First-principles data

According to r²SCAN+U, CuCo2O3 in R3m has a volume per atom of 11 A^3/atom. According to r²SCAN+rVV10, Zn3TeSe2O4 in P1 has an E_f of -1.1 eV atom⁻¹. At the DFT-r2SCAN level, strontium lanthanum oxide (Sr₂LaO₃) in C2/m shows an E_f of -3.0 eV atom⁻¹. At the DFT-HSE06 level, sodium strontium antimonide (NaSrSb) in F4̄3m shows a calculated bandgap energy of 2.2 eV. At the DFT-r2SCAN level, CuBSeS in I2₁2₁2₁ shows a shear modulus of 60 GPa and an E-modulus of 151 GPa. According to DFT-r2SCAN, the (221) face of Ta₂₄Os₅Au₃ intermetallic in C222 has a surface energy of 3.0 J/m². At the DFT-r2SCAN level, titanium cobalt zinc silicide (Ti₃Co₈ZnSi₄) in Pm3̄m shows a maximum magnetic moment on an individual atom of 0.95 μ_B, a saturation magnetisation μ_0M_s of 0.38 T, a modulus of the electron spin polarization P(E_F) of 100 % and a FM stabilisation energy against the most favourable competing order of 16 meV per magnetic atom. According to DFT-r2SCAN, cobalt nickel boride (Co₂Ni₄B) in P2₁/c has a calculated bandgap energy of 0.0 eV. At the r²SCAN+rVV10 level, SbSiTe₄ in P3̄ (remark: the magnetic order is undecided) shows a magnetization M of 0.0 μB/atom. According to r²SCAN+rVV10, silver bismuth oxide (Ag₂Bi₂O₃) in P1̄ has an E_f of -0.9 eV atom⁻¹. According to r²SCAN+U, indium chromium oxide (In₂CrO₃) in P1̄ has an E_f of -1.7 eV atom⁻¹. At the G0W0 from r²SCAN level, Ca₃Nb₄O₁₂F₂ in R3̄m shows a calculated minimum direct gap minus fundamental gap from G0W0, excluding exciton binding of 0.33 eV. According to r²SCAN+rVV10, CdZn2Be2Te5 in I-42d has a volume per atom of 27 A^3/atom. At the r²SCAN+rVV10 level, Sc₂Te₂S in Fdd2 shows a volume per atom of 27 A^3/atom. According to DFT-r2SCAN, the (110) face of Nb₂Tc intermetallic in I4/mmm has a surface energy of 2.8 J/m². At the DFT-r2SCAN level, Mn₃Co₆Ge₂P in Cmcm shows a volume per atom of 11 A^3/atom. At the DFT-HSE06 level, Al2GeO5 in Pnnm shows a calculated minimum vertical gap between the valence and conduction bands of 5.72 eV and a calculated band-gap energy (incl. SOC) of 5.72 eV. At the DFT-r2SCAN level, ReB2-type MnB₂ shows a shear modulus of 239 GPa and an E-modulus of 549 GPa. At the r²SCAN+U level, the (101) face of zinc molybdenum oxide (ZnMo₂O₄) in Fd3̄m (remark: may be polar) shows a surface energy of 1.7 J/m². According to r²SCAN+rVV10, yttrium molybdenum selenide (YMoSe₃) in P4/mmm has a magnetization M of 0.0 μB/atom. According to DFT-r2SCAN, TmScS3 in R3c (remark: 4f moments left out) has a magnetization M of 0.0 μB/atom. At the r²SCAN+rVV10 level, indium gallium antimonide (InGaSb₄) in Cm shows a volume per atom of 31 A^3/atom. At the DFT-PBEsol level, the (311) face of ZrTiMn₄ intermetallic in F4̄3m shows a surface energy of 3.0 J/m². At the r²SCAN+rVV10 level, Hf2PNSe in P-3m1 shows a ρ of 8.45 g/cm^3, a decomposition energy (negative if stable) of 155 meV per atom, a cohesion energy of 6.38 eV atom⁻¹ and a Fermi-level density of states of 0.09 per eV per atom. According to DFT-r2SCAN, magnesium iron nickel boride (Mg₃Fe₁₂Ni₈B₆) in Fm3̄m has a magnetization M of 1.2 μB/atom. At the DFT-r2SCAN level, niobium carbide (Nb₇C₂) in C2/m shows an E_f of -0.3 eV atom⁻¹. At the r²SCAN+rVV10 level, cesium thallium iron oxide (CsTl₂Fe₃O₆) in P2₁ shows a shear modulus of 17 GPa and an E-modulus of 45 GPa. At the DFT-r2SCAN level, the (100) face of scandium telluride (Sc₂Te₃) in Fddd shows a surface energy of 0.4 J/m². According to DFT-r2SCAN, tungsten germanide (W₂Ge) in P2₁/m has a volume per atom of 18 A^3/atom. According to r²SCAN+rVV10, Sr3As4O12Cl2 in R-3 has a magnetization M of 0.0 μB/atom. At the DFT-r2SCAN level, yttrium manganese nitride (Y₄MnN₅) in Cmcm shows a ρ of 5.59 g/cm^3, a decomposition energy (negative if stable) of 187 meV per atom, a cohesion energy of 5.86 eV atom⁻¹ and a Fermi-level density of states of 0.13 per eV per atom. At the DFT-HSE06 level, Ti₂InN MAX phase shows a ρ of 6.60 g/cm^3 and a decomposition energy (negative if stable) of -57 meV per atom. As measured, it has a density of 6.54 g/cm³ (theoretical density from lattice parameters).